formula; space group; case; method; remark; result
splitting of an acac ligand from adsorbed Rh(acac)3, giving adsorbed Rh(acac)2 and co-adsorbed acac, on the rhodium (111) surface precovered with 3.2 C2H5 per square nanometre; -; 1.57 nm² cell, acac: acetylacetonate; r2SCAN+rVV10//rev-vdW-DF2; "the same calculation in rev-vdW-DF2 missed its lab check on clean surfaces' barriers; the energy of spin polarization is rev-vdW-DF2's; DFT didn't follow the whole path; the slab's lower magnetic state isn't used"; activation barrier from the adsorbed reactant 1.65 eV
HfO2; Pca21; Mg-La pair (Mg_Hf–La_Hf), energetically preferred configuration in each charge state; hybrid DFT (HSE06); "the pair may not be bound; not checked against measurements"; "relaxation volume (charge -3, Fermi level at the valence band top) 16.3 Å³; relaxation volume (charge -3, Fermi level at the conduction band bottom) 12.1 Å³; slope of the formation energy with tensile biaxial strain in the (001) plane (charge -3, Fermi level at the valence band top) -282 meV/%; slope of the formation energy with tensile strain under uniaxial stress along [100] (charge -3, Fermi level at the valence band top) -12 meV/%"